DFT results

Compound & System & Method & Remark & Shift of the onset of the O K-edge absorption (relative to the same atom without the defect) [eV] & Shift of the centroid of the O K-edge absorption (relative to the same atom without the defect) [eV] \\
\hline
low-density a-InGaZnO4 (ρ = 5.24 g/cm³) & O atom (neighbours Ga at 1.85 Å (which has 4 O), Ga at 1.99 Å (5 O), In at 2.23 Å (6 O), In at 2.47 Å (5 O); 3.33 Å from the defect) at an O vacancy (charge +2; the missing O was bonded to 2 Ga and 1 Zn; nearest metals Zn at 2.3 Å, Ga at 2.5 Å, Ga at 2.7 Å, In at 3.3 Å and Ga at 3.8 Å) & r2SCAN with a full core hole & such values missed their lab check; a learned potential made the glass; includes a lasting rearrangement of the glass & -0.38 & 0.35 \\